SiO2 on Si(001) (model 2), Si atom (bonded to 1 O at 1.69 Å and 3 Si at 2.35 to 2.45 Å; 1.7 Å from the defect's centre; 2.6 Å into the Si from the interface) at a regular Si-Si bond with added S (charge 0; 1.6 Å into the Si from the interface) in a stack
functional: r2SCAN ΔSCF on HSE06 geometries
remark: atoms' shifts narrowly missed their lab check; one small model of the interface; the passivant doesn't stay bonded at the defect; the named bond stays whole, and another breaks; the frozen core made Si's shifts 12% too large in test molecules
core-level Si 2p binding-energy shift (relative to the mean line inside the Si without the defect): 1.03 eV

alpha-quartz SiO2 [P3221], F on O's site next to a vacancy of Si, charge -3, atom: Si with 1 F at 1.58 Å and 3 O at 1.61 to 1.63 Å, 1.6 Å from the defect
functional: r2SCAN ΔSCF
remark: such values missed their lab check; an unsure alignment; the frozen core may make Si's shifts 10 to 20% too large
core-level Si 2p binding-energy shift (relative to the perfect crystal): -1.41 eV
initial-state part of the Si 2p shift (relative to the perfect crystal): -1.52 eV

SiO2 on 4H-SiC(11-20), Si atom (bonded to 1 O at 1.67 Å and 3 C at 1.81 to 1.92 Å; 1.8 Å from the defect's centre; 0.8 Å into the 4H-SiC from the interface) at a C dangling bond (backed by three Si) (charge -1; 0.8 Å into the 4H-SiC from the interface) in a stack
functional: HSE06 ΔSCF
remark: atoms' shifts narrowly missed their lab check; one small model of the interface; the frozen core made Si's shifts 12% too large in test molecules
core-level Si 2p binding-energy shift (relative to the mean line inside the 4H-SiC without the defect): -0.45 eV

silicon, C_Si–Sb_Si, charge -1, atom: Si with 3 Si at 2.32 to 2.34 Å and 1 Sb at 2.56 Å, 2.6 Å from the defect
functional: r2SCAN ΔSCF
remark: such values missed their lab check; one k-point can split like atoms by about 0.3 eV; the frozen core may make Si's shifts 10 to 20% too large
core-level Si 2p binding-energy shift (relative to the perfect crystal): -0.30 eV
initial-state part of the Si 2p shift (relative to the perfect crystal): -0.19 eV
final-state (screening) part of the Si 2p shift (relative to the perfect crystal): -0.11 eV

HfO2/SiO2 on Si(001), Si atom (bonded to 3 O at 1.62 to 1.67 Å and 1 Si at 2.39 Å; 1.3 Å from the defect's centre; 2.5 Å into the amorphous SiO2 from the Si/SiO2 interface at the channel's lower face) at an O vacancy (charge 0; 2.2 Å into the amorphous SiO2 from the Si/SiO2 interface at the channel's lower face) in a stack
functional: r2SCAN ΔSCF on HSE06 geometries
remark: atoms' shifts narrowly missed their lab check; one small model of the interface; the frozen core made Si's shifts 12% too large in test molecules; includes this model's interface dipole
core-level Si 2p binding-energy shift (relative to the mean line inside the Si without the defect): 2.51 eV

4H-silicon carbide, B_C–Fᵢ, 4H polytype, charge 0, on the C site with 4 Si at 1.89 Å, atom: Si with 1 F at 1.63 Å and 3 C at 1.83 to 1.85 Å, 1.6 Å from the defect
functional: r2SCAN ΔSCF
remark: such values missed their lab check; the frozen core may make Si's shifts 10 to 20% too large
core-level Si 2p binding-energy shift (relative to the same site in the perfect crystal): 1.02 eV
core-level Si 2p binding-energy shift (relative to the mean over Si's sites in the perfect crystal): 1.01 eV
initial-state part of the Si 2p shift (relative to the same site in the perfect crystal): 0.89 eV
final-state (screening) part of the Si 2p shift (relative to the same site in the perfect crystal): 0.13 eV

beta-silicon nitride, P_N, charge +2, on the N site with 3 Si at 1.73 Å, atom: Si with 3 N at 1.69 to 1.71 Å and 1 P at 2.19 Å, 2.2 Å from the defect
functional: HSE06 ΔSCF on r2SCAN geometries
remark: such values missed their lab check; the frozen core may make Si's shifts 10 to 20% too large
core-level Si 2p binding-energy shift (relative to the perfect crystal): 0.86 eV

SiO₂ on (001)-oriented Si₀.₇₅Ge₀.₂₅ strained to match the silicon lattice, Si atom (bonded to 1 O at 1.66 Å and 3 Si at 2.36 to 2.42 Å; 4.9 Å from the defect's centre; 0.7 Å into the Si0.75Ge0.25 from the interface) at interstitial H (charge +1; 1.0 Å into the amorphous SiO2 from the interface) in a stack
functional: r2SCAN ΔSCF on HSE06 geometries
remark: atoms' shifts narrowly missed their lab check; one small model of the interface; the alloy is an ordered stand-in; the frozen core made Si's shifts 12% too large in test molecules
core-level Si 2p binding-energy shift (relative to the mean line inside the Si0.75Ge0.25 without the defect): 1.30 eV

HfO₂/SiO₂ bilayer on (001)-oriented Si₀.₇₅Ge₀.₂₅ epitaxially strained to the Si lattice, Si atom (bonded to 4 Si at 2.34 to 2.36 Å; 2.6 Å from the defect's centre; 7.2 Å into the Si0.75Ge0.25 from the Si0.75Ge0.25/SiO2 interface at the channel's lower face) at interstitial H (charge -1; 7.5 Å into the Si0.75Ge0.25 from the Si0.75Ge0.25/SiO2 interface at the channel's lower face) in a stack
functional: HSE06 ΔSCF
remark: atoms' shifts narrowly missed their lab check; one small model of the interface; the alloy is an ordered stand-in; the frozen core made Si's shifts 12% too large in test molecules
core-level Si 2p binding-energy shift (relative to the same atom without the defect): -0.50 eV

a-HfO₂ on a-SiO₂, Si atom (bonded to 4 O at 1.59 to 1.71 Å; 2.1 Å from the defect's centre; 1.6 Å into the amorphous SiO2 from the interface) at an O vacancy (charge +2; 0.3 Å into the amorphous HfO2 from the interface) in a stack
functional: r2SCAN ΔSCF on HSE06 geometries
remark: atoms' shifts narrowly missed their lab check; one small model of the interface; includes a wider rearrangement of the stack; atoms move off their sites; the frozen core made Si's shifts 12% too large in test molecules
core-level Si 2p binding-energy shift (relative to the mean line inside the amorphous SiO2 without the defect): 1.51 eV